DFT results

| formula | symmetry | method | Kurtz–Perry effective second-harmonic generation coefficient d_KP [pm/V] | largest second-harmonic generation d coefficient for all-parallel polarisations [pm/V] | nonlinear optical Miller delta δ_M [pm/V] |
|---|---|---|---|---|---|
| Al₄O₁₁Y₄ | Pm | r2SCAN | 5.01 | 10.5 | 0.103 |